DFT results

Q: What does r2SCAN meta-GGA give for orthorhombic PbHfN2 (space group Ima2, #46)?
A: The V/N is 18.0 A^3/atom.

Q: What does DFT (PBE) give for PdPtGeSi (space group Pm) (1 + 1 superlattice)?
A: The E_f is -0.54 eV per atom.

Q: What does DFT-LDA give for monoclinic ordered Hf1.5Zr0.5SiN (space group Pm, #6)?
A: The density of electronic states g(E) within roughly 0.4 eV on either side of the Fermi level is 0.384 states/eV per atom.

Task: estimate the MACE-MPA-0 (machine-learned potential) result for rhombohedral CuTaO3 (space group R-3c, #167).
Answer: polycrystalline shear modulus in the Voigt-Reuss-Hill approximation 71.91 GPa, VRH Young's modulus 193.2 GPa, elastic tensor component C11 328.4 GPa, elastic tensor component C12 165.3 GPa, elastic tensor component C13 154.9 GPa and elastic tensor component C33 259.2 GPa